Within GGA-PBEsol, Pb7S2Se2Te3 (C2/m) is found to have a volume of 29.7 Å³/atom. Within optB86b-vdW+U, WMoHg2O8 (C2) is found to have a harmonic average of the effective mass of holes over crystal directions of 3.394 mₑ. Within GGA-PBEsol, CuNiMg2 (Fm-3m) is found to have a density of states N(E) averaged over approximately E_F ± 0.2 eV of 0.421 states/eV per atom, an average Fermi velocity of 7.851 10⁵ m/s, a G_VRH of 37.93 GPa, a polycrystalline Young's modulus (Hill) of 99.33 GPa, an elastic stiffness constant C11 of 105.5 GPa and an elastic stiffness constant C12 of 77.57 GPa. In3GaBAs5 (Cm) was studied in GGA-PBEsol, where its volume equals 23.6 Å³/atom. Cu2In2SeSTe2 (C2) was studied in r²SCAN (remark: doubtful: the gap is so narrow that the bands may be inverted), where its CBM effective mass equals 0.04 mₑ. CuScBaTe3 (Cmcm) was studied in PET-OMAD-S (machine-learned potential) (remark: without LO-TO splitting), where its maximum zone-center phonon frequency (no LO-TO splitting) equals 213 cm-1. NaTbO2 (I41/amd) (-1% biaxial strain in the (001) plane) was studied in LDA (VWN), where its maximum site-projected spin moment equals 5.887 μ_B. Co2RbP2 (I4/mmm) was studied in SevenNet-0 (machine-learned potential), where its formation energy per atom equals -0.63 eV/atom. Within GGA-PBEsol, Al5In2Sb4As3 (R3m) (at 1 GPa) is found to have a lowest Γ-point phonon frequency excluding acoustic modes (imaginary reported as negative) of 25.93 cm-1. LuLaCdSiO6 (R3) was studied in GGA-PBEsol, where its θ_D^el equals 401.2 K. Within GGA-PBEsol, AlB2P2Sb (P3m1) (remark: doubtful: the gap is so narrow that the bands may be inverted) is found to have a CBM effective mass of 0.36 mₑ. Al3N2As (Cm) was studied in GGA-PBEsol, where its B_0 equals 124 GPa.